- Ir (space group #225): PBEsol + non-self-consistent spin-orbit coupling on rescaled r2SCAN geometries (remark: not checked against measurements) bulk ballistic conductance per unit area along [011] at 300 K 1.94 ×10¹⁵ S/m²